First-principles data

amorphous InGaZnO4 of low density (4.75 g/cm³), O atom (neighbours Ga at 1.84 Å (which has 4 O), Ga at 1.88 Å (3 O), Ga at 1.94 Å (4 O); 2.72 Å from the defect) at an O vacancy (charge +1; the missing O was bonded to 2 In and 1 Ga; nearest metals Ga at 1.8 Å, In at 2.3 Å, In at 2.6 Å, Zn at 2.7 Å and Ga at 3.1 Å) by LAK on r2SCAN geometries (remark: not checked against measurements; a learned potential made the glass; this form is never the stable one in HSE06) -> Fermi contact coupling A_iso of ¹⁷O -63.2 MHz, principal ¹⁷O hyperfine coupling constant of smallest magnitude -52.1 MHz, intermediate-magnitude principal component of the oxygen-17 hyperfine interaction -52.5 MHz, ¹⁷O hyperfine coupling A_zz (largest-magnitude principal value) -85.0 MHz
amorphous In-Ga mixed oxide with a molar In-to-Ga ratio of 1:1, O atom (neighbours Ga at 1.84 Å (which has 4 O), In at 2.16 Å (3 O), In at 2.17 Å (5 O); 3.11 Å from the defect) at interstitial H (charge 0; as a hydroxyl; nearest metals Ga at 2.4 Å, Ga at 2.6 Å, In at 2.7 Å, In at 2.8 Å and Ga at 2.8 Å) by DFT-r2SCAN (remark: not checked against measurements; a learned potential made the glass; this form is never the stable one in HSE06) -> Fermi contact coupling A_iso of ¹⁷O -46.7 MHz, principal ¹⁷O hyperfine coupling constant of smallest magnitude -34.8 MHz, intermediate-magnitude principal component of the oxygen-17 hyperfine interaction -35.1 MHz, ¹⁷O hyperfine coupling A_zz (largest-magnitude principal value) -70.2 MHz
amorphous indium gallium zinc oxide with an atomic ratio of In:Ga:Zn = 1:3:6, O atom (neighbours Ga at 1.86 Å (which has 4 O), Zn at 1.95 Å (4 O), Zn at 2.06 Å (4 O), Zn at 2.25 Å (5 O); 2.39 Å from the defect) at interstitial H (charge 0; as H on metal; nearest metals Zn at 1.8 Å, Ga at 2.8 Å, Zn at 2.9 Å, Zn at 3.0 Å and Zn at 3.2 Å) by HSE06 on r2SCAN geometries (remark: a learned potential made the glass; the structure isn't a minimum in HSE06; this form is never the stable one in HSE06) -> Fermi contact coupling A_iso of ¹⁷O -17.3 MHz, principal ¹⁷O hyperfine coupling constant of smallest magnitude -7.7 MHz, intermediate-magnitude principal component of the oxygen-17 hyperfine interaction -7.7 MHz, ¹⁷O hyperfine coupling A_zz (largest-magnitude principal value) -36.5 MHz
amorphous In-Zn mixed oxide with a molar In-to-Zn ratio of 1:2, O atom (neighbours In at 2.08 Å (which has 5 O), In at 2.17 Å (4 O), In at 2.19 Å (5 O); 2.56 Å from the defect) at an O vacancy (charge +1; the missing O was bonded to 2 In and 2 Zn; nearest metals In at 1.7 Å, Zn at 2.2 Å, Zn at 2.5 Å, In at 2.6 Å and Zn at 2.9 Å) by HSE06 on r2SCAN geometries (remark: not checked against measurements; a learned potential made the glass; it may ionize in a larger cell; this form is never the stable one in HSE06) -> Fermi contact coupling A_iso of ¹⁷O -56.1 MHz, principal ¹⁷O hyperfine coupling constant of smallest magnitude -43.6 MHz, intermediate-magnitude principal component of the oxygen-17 hyperfine interaction -43.8 MHz, ¹⁷O hyperfine coupling A_zz (largest-magnitude principal value) -80.7 MHz
amorphous indium gallium zinc oxide with an atomic ratio of In:Ga:Zn = 4:2:3, O atom (neighbours Ga at 1.87 Å (which has 3 O), Zn at 2.08 Å (5 O), In at 2.12 Å (6 O), In at 2.28 Å (6 O); 3.2 Å from the defect) at an O vacancy (charge +1; the missing O was bonded to 1 In, 1 Ga and 1 Zn; nearest metals Ga at 1.9 Å, Zn at 2.4 Å, In at 2.5 Å, Zn at 2.9 Å and In at 3.5 Å) by LAK on r2SCAN geometries (remark: not checked against measurements; a learned potential made the glass; it may ionize in a larger cell; this form is never the stable one in HSE06) -> Fermi contact coupling A_iso of ¹⁷O -52.1 MHz, principal ¹⁷O hyperfine coupling constant of smallest magnitude -44.0 MHz, intermediate-magnitude principal component of the oxygen-17 hyperfine interaction -44.2 MHz, ¹⁷O hyperfine coupling A_zz (largest-magnitude principal value) -68.2 MHz
amorphous indium gallium zinc oxide with an atomic ratio of In:Ga:Zn = 1:4:1, O atom (neighbours Ga at 1.82 Å (which has 3 O), Ga at 1.86 Å (5 O), In at 2.11 Å (6 O); 3.04 Å from the defect) at an O vacancy (charge +1; the missing O was bonded to 1 Ga and 2 Zn; nearest metals Ga at 1.8 Å, Zn at 2.0 Å, Zn at 2.3 Å, Ga at 3.2 Å and Ga at 3.5 Å) by DFT-r2SCAN (remark: not checked against measurements; a learned potential made the glass; this form is never the stable one in HSE06) -> Fermi contact coupling A_iso of ¹⁷O -45.2 MHz, principal ¹⁷O hyperfine coupling constant of smallest magnitude -38.4 MHz, intermediate-magnitude principal component of the oxygen-17 hyperfine interaction -39.0 MHz, ¹⁷O hyperfine coupling A_zz (largest-magnitude principal value) -58.1 MHz
amorphous Ga-Zn oxide (Ga:Zn = 1:5), O atom (neighbours Ga at 1.81 Å (which has 4 O), Zn at 1.93 Å (3 O), Zn at 2.00 Å (5 O); 2.7 Å from the defect) at interstitial H (charge 0; as H on metal; nearest metals Zn at 1.6 Å, Zn at 1.7 Å, Zn at 2.6 Å, Zn at 2.7 Å and Ga at 3.3 Å) by LAK on r2SCAN geometries (remark: a learned potential made the glass; the structure isn't a minimum in HSE06; this form is never the stable one in HSE06) -> Fermi contact coupling A_iso of ¹⁷O -18.5 MHz, principal ¹⁷O hyperfine coupling constant of smallest magnitude -3.5 MHz, intermediate-magnitude principal component of the oxygen-17 hyperfine interaction -3.8 MHz, ¹⁷O hyperfine coupling A_zz (largest-magnitude principal value) -48.3 MHz
amorphous In-Ga-Zn oxide (In:Ga:Zn = 5:1:6), O atom (neighbours Zn at 1.86 Å (which has 4 O), Zn at 1.89 Å (4 O), In at 2.05 Å (3 O); 3.53 Å from the defect) at an O vacancy (charge +1; the missing O was bonded to 2 In and 2 Zn; nearest metals In at 2.0 Å, Zn at 2.1 Å, In at 2.2 Å, Zn at 2.6 Å and Ga at 3.6 Å) by LAK on r2SCAN geometries (remark: not checked against measurements; a learned potential made the glass; this form is never the stable one in HSE06) -> Fermi contact coupling A_iso of ¹⁷O -23.4 MHz, principal ¹⁷O hyperfine coupling constant of smallest magnitude -13.8 MHz, intermediate-magnitude principal component of the oxygen-17 hyperfine interaction -13.9 MHz, ¹⁷O hyperfine coupling A_zz (largest-magnitude principal value) -42.4 MHz
amorphous indium gallium zinc oxide with an atomic ratio of In:Ga:Zn = 1:2:1, O atom (neighbours Ga at 1.82 Å (which has 3 O), Ga at 1.91 Å (5 O), Zn at 1.94 Å (4 O); 3.12 Å from the defect) at an O vacancy (charge +1; the missing O was bonded to 1 In, 1 Ga and 1 Zn; nearest metals Ga at 1.9 Å, Zn at 2.3 Å, In at 2.5 Å, Ga at 3.2 Å and Zn at 3.2 Å) by LAK on r2SCAN geometries (remark: not checked against measurements; a learned potential made the glass; this form is never the stable one in HSE06) -> Fermi contact coupling A_iso of ¹⁷O -67.3 MHz, principal ¹⁷O hyperfine coupling constant of smallest magnitude -59.2 MHz, intermediate-magnitude principal component of the oxygen-17 hyperfine interaction -59.3 MHz, ¹⁷O hyperfine coupling A_zz (largest-magnitude principal value) -83.3 MHz
amorphous indium gallium zinc oxide with an atomic ratio of In:Ga:Zn = 2:1:2, O atom (neighbours Ga at 1.92 Å (which has 4 O), In at 2.11 Å (5 O), In at 2.21 Å (4 O); 3.25 Å from the defect) at an O vacancy (charge +1; the missing O was bonded to 3 In and 1 Zn; nearest metals In at 2.0 Å, Zn at 2.1 Å, In at 2.2 Å, In at 2.6 Å and Zn at 3.6 Å) by LAK on r2SCAN geometries (remark: not checked against measurements; a learned potential made the glass; this form is never the stable one in HSE06) -> Fermi contact coupling A_iso of ¹⁷O -34.9 MHz, principal ¹⁷O hyperfine coupling constant of smallest magnitude -27.7 MHz, intermediate-magnitude principal component of the oxygen-17 hyperfine interaction -27.8 MHz, ¹⁷O hyperfine coupling A_zz (largest-magnitude principal value) -49.3 MHz
amorphous indium gallium zinc oxide with an atomic ratio of In:Ga:Zn = 3:1:2, O atom (neighbours Zn at 1.98 Å (which has 4 O), Zn at 1.99 Å (4 O), In at 2.12 Å (5 O), In at 2.20 Å (4 O); 2.84 Å from the defect) at an O vacancy (charge +1; the missing O was bonded to 4 In; nearest metals In at 1.9 Å, In at 2.2 Å, In at 2.3 Å, In at 2.4 Å and Ga at 3.4 Å) by LAK on r2SCAN geometries (remark: not checked against measurements; a learned potential made the glass; it may ionize in a larger cell) -> Fermi contact coupling A_iso of ¹⁷O -92.0 MHz, principal ¹⁷O hyperfine coupling constant of smallest magnitude -76.0 MHz, intermediate-magnitude principal component of the oxygen-17 hyperfine interaction -77.0 MHz, ¹⁷O hyperfine coupling A_zz (largest-magnitude principal value) -124 MHz
amorphous In-Zn oxide (In:Zn = 1:3), O atom (neighbours Zn at 1.93 Å (which has 4 O), Zn at 1.96 Å (3 O), Zn at 1.98 Å (4 O), In at 2.18 Å (5 O); 2.78 Å from the defect) at interstitial H (charge 0; as H on metal; nearest metals Zn at 1.6 Å, Zn at 1.7 Å, Zn at 2.8 Å, In at 2.9 Å and Zn at 3.4 Å) by HSE06 on r2SCAN geometries (remark: a learned potential made the glass; the structure isn't a minimum in HSE06; this form is never the stable one in HSE06) -> Fermi contact coupling A_iso of ¹⁷O -18.3 MHz, principal ¹⁷O hyperfine coupling constant of smallest magnitude 2.3 MHz, intermediate-magnitude principal component of the oxygen-17 hyperfine interaction 2.7 MHz, ¹⁷O hyperfine coupling A_zz (largest-magnitude principal value) -59.9 MHz